Simulation summary

Within r2SCAN, Co4Ti3Ge2Si [P3m1] is found to have a formation enthalpy of -0.56 eV atom⁻¹.
Within r2SCAN+U, V2Rb7Cl4F7 [I4/mmm] is found to have a density of 3.46 g/cc and a formation energy ΔEcp relative to the most competing phases of 42 meV/atom.
Within r2SCAN+rVV10, RbSb2O5F [I4_1md] is found to have a total magnetic moment per atom of 0.00 μB/atom.
MoCeO3 [Pnma] was studied in r2SCAN+U, where its formation enthalpy equals -2.94 eV atom⁻¹.
Within r2SCAN+U, CrBaKF6 [F-43m] (remark: the magnetic order is undecided) is found to have a largest site-resolved magnetic moment of 2.38 μB, a magnetization of 0.00 T and a FM stabilisation energy against the most favourable competing order of 0.0 meV per magnetic atom.
Zn4CuPt4Cr [P4mm] was studied in PBE, where its volume per atom equals 14.3 Å³/atom.
BeSiO3 [Cc] was studied in r2SCAN, where its volume per atom equals 11.8 Å³/atom.
AsTeCl [P-3m1] was studied in r2SCAN+D4, where its computed band gap equals 1.58 eV.
Within HSE06, AuAgBr2 [C2/m] is found to have a computed min. direct gap of 2.94 eV.
ZrCaF6 [P4_2/m] was studied in r2SCAN+rVV10, where its density equals 4.08 g/cc, its formation energy ΔEcp relative to the most competing phases equals 11 meV/atom and its cohesion energy equals 5.87 eV atom⁻¹.
Within r2SCAN, TaC [P63/mmc] is found to have a bulk modulus of 333 GPa. As measured, TaC (Fm-3m) has a bulk modulus of 330 GPa.
LiMg2NCl2 [P-3m1] was studied in r2SCAN, where its computed band gap equals 3.54 eV.
WAg4O4 [F-43m] was studied in r2SCAN, where its formation enthalpy equals -1.00 eV atom⁻¹.
Within r2SCAN, Nb3Mn6Fe2B4 [Immm] (remark: the magnetic order is undecided) is found to have a total magnetic moment per atom of 0.72 μB/atom.
Co3C [Pnma] was studied in r2SCAN, where its largest site-resolved magnetic moment equals 1.38 μB, its magnetization equals 1.27 T, its magnitude of the spin polarisation P at the Fermi energy equals 60 % and its FM stabilisation energy against the most favourable competing order equals 25 meV per magnetic atom.
Within r2SCAN, Ga2Np [P6/mmm] is found to have a formation enthalpy of -0.55 eV atom⁻¹.
Within PBE, Cu2SiTe3 [Cc] is found to have a volume per atom of 26.7 Å³/atom.
Within HSE06, Pb2O3 [Pcc2] is found to have a computed min. direct gap of 2.38 eV.
Within r2SCAN, Dy2GaGe2 [Immm] is found to have a formation enthalpy of -0.81 eV atom⁻¹.
SnCsPO4 [P-3] was studied in r2SCAN, where its formation enthalpy equals -2.12 eV atom⁻¹.
Sn2Pd3RhGd2 [P-4m2] was studied in PBE, where its density equals 10.25 g/cc, its formation energy ΔEcp relative to the most competing phases equals 40 meV/atom, its cohesion energy equals 4.60 eV atom⁻¹ and its N(EF) equals 0.58 per eV per atom.
GeSiF8 [P-43m] was studied in rev-vdW-DF2, where its total magnetic moment per atom equals 0.00 μB/atom.
K2Cu2CdC6N6 [C2/m] was studied in r2SCAN, where its formation enthalpy equals 0.08 eV atom⁻¹.
Al2HgSe4 [Fd-3m] was studied in r2SCAN+rVV10, where its formation enthalpy equals -0.78 eV atom⁻¹.
TiYSi [P4/nmm] was studied in r2SCAN, where its shear modulus of elasticity equals 61 GPa and its E equals 149 GPa.
Within r2SCAN+rVV10, Ga4SeS3 [P3m1] is found to have a density of 4.22 g/cc, a formation energy ΔEcp relative to the most competing phases of 9 meV/atom and a cohesion energy of 3.75 eV atom⁻¹.
Ba3SrO4 [I4/mmm] was studied in HSE06, where its computed band gap equals 3.51 eV.
Within HSE06, GeSi2O6 [I-42d] is found to have a computed min. direct gap of 7.03 eV.
Within r2SCAN, SnCaSr [Pnma] is found to have a computed min. direct gap of 0.60 eV.
Within PBE, NiTiAs [Pnma] is found to have a density of 7.23 g/cc, a cohesion energy of 5.11 eV atom⁻¹ and a N(EF) of 0.76 per eV per atom.
FeCs2F4 [I4/mmm] was studied in r2SCAN+U, where its total magnetic moment per atom equals 0.00 μB/atom.
Within HSE06, orthorhombic RhLaO3 is found to have a computed band gap of 2.14 eV. As measured, RhLaO3 (Pnma) has a band gap of 1.6 eV (perovskite, approximate value).